When Sc₃PtZn₃Si₂ (10-10) [#189] (11.3 Å thick layer) is calculated with hybrid DFT (HSE06), the calculated E_gap is 0.00 eV.